Calculated properties

DFT (PBEsol) predicts that the (0001) surface plane of rhombohedral Hf9C8O2 (space group R-3m) has a vacuum work function of 5.31 eV.
Measurements on Ni2Si (Pnma) find a work function of 4.79 eV (polycrystal). r2SCAN meta-GGA gives the (11-24) surface plane of θ-dinickel silicide (space group P63/mmc) (no spin) a vacuum work function of 4.93 eV.
r2SCAN+D4 gives the (10-17) surface of Ra2P (space group R-3m) a vacuum work function of 2.08 eV.
r2SCAN meta-GGA gives the (110) surface of HoPd2Ge (space group Pnma) a vacuum work function of 4.21 eV.